Computed values

Within PBE0-D3(BJ)/SMD//B3LYP-D4, Si–N bond cleavage by HF together with H3O⁺ in the silicon nitride cluster model Si(NHSiH3)2(NH2)-NHSiH3 in aqueous solution (3 further explicit waters, etchant at 1 mol/L, its parts already together, associative path) (remark: this method missed its lab check; in ωB97M-V/SMD it lies below a neighboring minimum, so is no barrier from that side) is found to have a Gibbs free energy change from the isolated reactants to the second transition state (hydrogen transfer) at 25 °C of -53.7 kJ mol⁻¹.
In_Pt at the (111) intrinsic stacking fault in Pt [Fm-3m] was studied in PBEsol on r2SCAN geometries (remark: not checked against measurements), where its segregation energy at the site closest to the fault plane (negative = bound) equals -0.133 eV.
the gas-phase dissociative ionization e⁻ + HfF(NH2) → HfF⁺ + NH2 + 2 e⁻ was studied in r2SCAN-D4//ωB97X-D3(BJ) (remark: not checked against measurements; the spin-orbit correction may lower a closed shell slightly too much), where its reaction threshold energy from thermochemistry at 0 K equals 11.39 eV.
Within HISS, an O vacancy near the interface of HfO2/SiO2 on Si(110) (0.6 Å into the amorphous SiO2 from interface 2, the first interface of SiO2 with HfO2, at a site bonded to 2 Hf + 1 Si) (remark: one site in one model; one charge is only metastable; not converged with the cell's size; the same calculation in HSE06 missed its lab check) is found to have a +2/+1 CTL with respect to the VBM of Si of 1.59 eV.
Within r2SCAN+rVV10, w-GaN:In with In at 8.33% of cation sites ((0001) film at +1% biaxial strain, one quasi-random Ga44In4N48 cell) (remark: the same calculation in HSE06 missed its lab check) is found to have a computed bandgap energy (counting any defect levels) of 1.97 eV.
Within B2GP-PLYP-D3(BJ)//ωB97X-D3(BJ), the gas-phase dissociative electron attachment e⁻ + TiCp(NH2) → TiCp + NH2⁻ (remark: not checked against measurements; a ground state's spin is unsure) is found to have a reaction threshold energy from thermochemistry at 0 K of 3.60 eV.
Within B2GP-PLYP-D3(BJ)//ωB97X-D3(BJ), gaseous SiI(NMe2)3 (name: tris(dimethylamino)iodosilane) (remark: not checked against measurements; the ion is at best metastable; a dipole-bound anion wouldn't show in this basis) is found to have an EA (adiabatic) of -0.35 eV.
Within rev-vdW-DF2, the band of the symmetric Si-C stretch of CH3 bonded to Si (one mode per cell) at the reacting site after the step O-H* + SiMe3(NMe2) → O-SiMe3* + HNMe2 on Ge(100)-(2×1):H,OH (one of each per dimer, OH at the same end of every dimer in a row) (1.3 nm² cell) (remark: the product may have lower forms) is found to have a harmonic frequency ω of 611 cm⁻¹.
Within scalar-relativistic Hartree-Fock, an isolated system of one neutral magnesium atom and one neutral strontium atom (lowest electronic state found, relative to the separate atoms) (remark: not checked against measurements) is found to have an interatomic potential energy U(r) at r = 1.8 Å of 9.094 eV, an interatomic potential energy U(r) at r = 2 Å of 5.985 eV, an interatomic potential energy U(r) at r = 2.2 Å of 4.128 eV, an interatomic potential energy U(r) at r = 2.4 Å of 2.762 eV, an interatomic potential energy U(r) at r = 2.6 Å of 1.866 eV and an interatomic potential energy U(r) at r = 2.8 Å of 1.312 eV.
a V_O defect in the W(110)–m-HfO2(010)–W(110) sandwich (1.7 Å from the electrode's outer plane at interface 1, at a site bonded to 1 Hf + 2 W, 9.4×10¹³ per cm²) was studied in HSE06 (remark: one site in one model; only its sign was checked against measurements), where its ΔΦB,n (> 0 when the effective work function increases) equals 0.00 eV.
Within ωB97M-V/SMD//B3LYP-D4, TS1 for Al–O cleavage by HCl in the Al2O3 cluster model Al(OH)F(H2O)-OAl(OH)2(H2O) in aqueous solution (3 further explicit waters, etchant at 1 mol/L, its parts already together, a path on which the metal first binds the new group; at this point: Al-Cl forms) is found to have a WBI of the Al–O bond to the leaving group of 0.41, an IAO net charge q(Al) of the central atom of 1.55 e, a leaving O atom charge (IAO) of -0.92 e and a Wiberg bond index of the forming Al–Cl bond of 0.14.
the reaction Si2H6* + F* → SiH3SiH2* + HF* on W(110) was studied in rev-vdW-DF2 (remark: not checked against measurements; an adsorbate has partly split), where its energy change of the surface reaction, each species adsorbed on its own equals 1.32 eV.
one Nb atom on free-standing pristine monolayer 1H-MoSe2 was studied in HSE06+rVV10 on r2SCAN+rVV10 geometries (remark: not checked against measurements; assumes that the spin changes freely; a lower state that displaces an atom of the sheet isn't counted), where its ΔE‡ for passage through the sheet from the most stable site equals 1.92 eV.
Within HSE06 ΔSCF on r2SCAN+rVV10 geometries, a B atom (in BF2; bonded to 2 F, and to C of the surface) of reacted BF3 (split into CH3BF2 (with CH3 from the slab, with no bond to the surface) and F (on Si)) on non-crystalline SiO2 carrying 4.1 Si-CH3 terminations per nm² of surface (coverage 0.69 per nm²) (remark: its lab check passed, but had no case like this; one small patch, and a learned potential made the glass; other products may be lower) is found to have a B 1s BE (vs. E_vac of the adsorbate-free surface, one-point calibration to experiment) of 198.56 eV.
the gas-phase reaction IrCp(cod) → IrCp + cod (cod: 1,5-cyclooctadiene) was studied in a collision-limit estimate on PBE0-D3(BJ) (remark: not checked against measurements), where its upper bound on log10(k∞/s⁻¹) at 200 °C equals -34.5, its upper bound on log10(k∞/s⁻¹) at 300 °C equals -24.9 and its upper bound on log10(k∞/s⁻¹) at 400 °C equals -18.1.
O-doped wurtzite AlN with O on 6.25% of anion sites and charge-compensating vacancies on 2.08% of cation sites ((0001) film at +1% biaxial strain, Al47N45O3 cell) was studied in r2SCAN+rVV10 (remark: this method missed its lab check), where its kt^2 equals 9.0 %.
Within r2SCAN+rVV10, a vacancy of N at the 180° domain wall on (21-30) in wurtzite AlN (an IDB* with a kink every 2½ cells, whose step moves those kinks, charge +1, one defect per 123 Å² of wall) (remark: not checked against measurements; uncorrected for its images' field, which can attract the wall) is found to have a defect–domain-wall binding energy (positive = attractive) of 0.236 eV and a magnitude of the energy change of the defect from one domain to the other of 0.000 eV.
An O atom (bonded to 1 In, 1 Ga and 1 Zn; 3.67 Å from the defect) at interstitial H (charge -1; as H on metal; nearest metals In at 1.8 Å, Zn at 1.8 Å, Ga at 2.8 Å, In at 2.9 Å and Zn at 3.0 Å) in amorphous indium gallium zinc oxide with an atomic ratio of In:Ga:Zn = 4:2:3 was studied in r2SCAN (remark: not checked against measurements; a learned potential made the glass; usually not the lowest form at this charge; without the cell's charged background, about 0.2 eV higher per unit of positive charge; with the core hole its sign may differ), where its initial-state O 1s core-level binding energy shift relative to the O average in the defect-free film equals -0.09 eV and its O 1s BE shift (initial state only, same atom, defective minus pristine) equals 0.00 eV.
the reaction in which Br2 in water oxidizes the gallium–nitrogen bond of the GaN model cluster GaCl2(H2O)-NH2 (3 further explicit waters, etchant at 1 mol/L) was studied in ωB97M-V/SMD//B3LYP-D4 (remark: this method missed its lab check; includes the metal's uptake of water; the metal may hold too few waters), where its ΔEel(separated reactants → reactant complex) equals -36.5 kJ mol⁻¹ and its E_elec(PC) rel. to isolated reactants equals -43.5 kJ mol⁻¹.
Within r2SCAN, a Zn atom (bonded to 4 O; 1.99 Å from the defect) at an O vacancy (charge +2; the missing O was bonded to 2 In, 1 Ga and 1 Zn; nearest metals Ga at 2.0 Å, Zn at 2.0 Å, In at 2.2 Å, In at 2.7 Å and In at 2.8 Å) in amorphous InGaZnO4 of low density (5.53 g/cm³) (remark: not checked against measurements; a learned potential made the glass; without the cell's charged background, about 0.2 eV higher per unit of positive charge; with the core hole its sign may differ) is found to have an initial-state Zn 1s core-level binding energy shift relative to the Zn average in the defect-free film of 0.53 eV and a Zn 1s BE shift (initial state only, same atom, defective minus pristine) of 0.59 eV.
An O atom (bonded to 4 In; 3.66 Å from the defect) at an O vacancy holding two H (charge +2; as one H on metal and a hydroxyl; the missing O was bonded to 2 In and 1 Ga; nearest metals Ga at 1.9 Å, In at 2.3 Å, In at 2.3 Å, Ga at 3.6 Å and In at 3.7 Å) in amorphous In-Ga oxide (In:Ga = 1:1) was studied in HSE06 on r2SCAN geometries (remark: such values missed their lab check; a learned potential made the glass), where its oxygen-17 quadrupolar coupling C_Q equals -3.43 MHz.
A Na substitutional on Al in zincblende AlP (charge -2, no free-carrier scattering, 1e20 defects/cm³) was studied in PBEsol (partly with r2SCAN force constants) + T-matrix and Boltzmann transport (remark: the same calculation in r2SCAN missed its lab check on dopants that give free carriers; the defect's scattering is probably a little low), where its LTC at room temperature with the defect modelled solely by changes in interatomic force constants equals 37.5 W/m·K.
Within RPBE//r2SCAN+rVV10, MoOCl4 adsorbed on TiN(111) terminated by a full O overlayer where the next N plane would sit, with one H per three O (0.93 nm² cell) (remark: not checked against measurements; includes a rearrangement of the surface) is found to have an E_ads of the molecule (negative = bound) of -0.65 eV.
Within a collision-limit estimate on PBE0-D3(BJ), the gas-phase reaction Cd(OiPr)2 → Cd(OiPr) + OiPr (remark: not checked against measurements) is found to have an upper bound on log10(k∞/s⁻¹) at 200 °C of -10.3, an upper bound on log10(k∞/s⁻¹) at 300 °C of -5.0 and an upper bound on log10(k∞/s⁻¹) at 400 °C of -1.3.